Task: estimate the DFT (r2SCAN) result for calcium metagermanate perovskite (Pnma) (calculated at 300 K).
Answer: median heat-carrier MFP 32 nm, median heat-carrier speed 4.1 km s⁻¹ and median lifetime of the phonons responsible for heat conduction 7.4 ps